{"compound": "anti-Ruddlesden-Popper Bi2Ba4O", "method": "r2SCAN+rVV10", "bulk modulus [GPa]": 37}